First-principles data

monoclinic Ni5Pd2CoFe in Cm, no. 8 by r2SCAN => average volume per atom 12 Å3/atom
NbV3Rh4In2 in Amm2 by PBEsol => average volume per atom 15 Å3/atom
tetragonal Ga3CuPd4Ce2 in P-4m2, no. 115 by PET-OMat-S (machine-learned potential) => average volume per atom 19 Å3/atom
tetragonal PdTiZr in P4/nmm, no. 129 by PET-OMAD-S (machine-learned potential) (remark: doubtful: it relaxed to a cell whose proportions differ from the given one's by over 8%) => average volume per atom 17 Å3/atom
monoclinic BiAs3Te3 in Cm, no. 8 by PBEsol => average volume per atom 27 Å3/atom
monoclinic NbHf4S10 in C2/m, no. 12 by rVV10 => average volume per atom 22 Å3/atom
monoclinic Mg5SrTe2Se4 in C2, no. 5 by PBEsol => average volume per atom 24 Å3/atom
La2Ru2Al in C2/c by PBEsol => average volume per atom 21 Å3/atom
tetragonal HfBa2S2Se2 in I4/mmm, no. 139 by PET-OMat-S (machine-learned potential) => average volume per atom 29 Å3/atom
orthorhombic InCdSr4Si2 in Pmm2, no. 25 by PET-OMAD-S (machine-learned potential) => average volume per atom 31 Å3/atom
tetragonal Bi2Ba4S in I4/mmm, no. 139 by AM05 => average volume per atom 44 Å3/atom
Zr2SnS2Se4 in Cm by r²SCAN+D3(BJ) => average volume per atom 25 Å3/atom